Calculated properties

hexagonal CaNi6Si4 in P-6m2 by r2SCAN -> maximum ρλ over the transport axes 19.9 ×10⁻¹⁶ Ω m²
orthorhombic Mg3Pd4In4 in Immm by r2SCAN -> maximum ρλ over the transport axes 18.4 ×10⁻¹⁶ Ω m²
tetragonal YPtGa5 in P4/mmm by r2SCAN -> maximum ρλ over the transport axes 21.6 ×10⁻¹⁶ Ω m²
rhombohedral Sr3Pd8In in R3m by r2SCAN -> maximum ρλ over the transport axes 32.4 ×10⁻¹⁶ Ω m²
FeRuIr3 in C2/m by r2SCAN -> maximum ρλ over the transport axes 26.4 ×10⁻¹⁶ Ω m²
tetragonal Pd3Pt in I4/mmm by r2SCAN -> maximum ρλ over the transport axes 7.97 ×10⁻¹⁶ Ω m², spin polarization of the current -10 %
rhombohedral LiSn3I8 in R-3m by r2SCAN+rVV10 -> maximum ρλ over the transport axes 58.9 ×10⁻¹⁶ Ω m²
In2SnAs3 in Imm2 by r2SCAN+rVV10 -> maximum ρλ over the transport axes 148 ×10⁻¹⁶ Ω m²
CeTh3N4 in Cmmm by r2SCAN -> maximum ρλ over the transport axes 16.2 ×10⁻¹⁶ Ω m²
orthorhombic Y3MgIn2 in Cmmm by r2SCAN -> maximum ρλ over the transport axes 46.2 ×10⁻¹⁶ Ω m²
orthorhombic Pd8GaSb2 in Immm by r2SCAN -> maximum ρλ over the transport axes 22.5 ×10⁻¹⁶ Ω m²
rhombohedral Ti2AlN in R-3m by r2SCAN -> maximum ρλ over the transport axes 16.1 ×10⁻¹⁶ Ω m²